Calculated properties

formula & functional & remark & hafnium-carbon distance in the activated complex (bond being broken) [angstrom] & Bader charge on the adsorbate in the transition state (net) [e] & ZPE difference between transition state and initial state [eV] \\
\hline
reaction HfH(cyclo[CCHCHCHCH])Cp(NH)Cl* → HfHCp(NH)Cl* + cyclo[CCHCHCHCH]* on Hf/N-terminated HfN(100) & rev-vdW-DF2 & the saddle has no imaginary mode on a rigid slab & 4.38 & -2.03 & 0.01 \\